Computed values

Compound, Case, Method, Remark, NQCC C_Q for ¹⁷O [MHz], Quadrupolar asymmetry parameter ηQ
glassy InGaZnO4, "O atom (bonded to 1 In, 1 Ga and 2 Zn at 1.87 to 2.43 Å), defect-free, quenched sample 8", r2SCAN, such values missed their lab check; a learned potential made the glass, -3.32, 0.51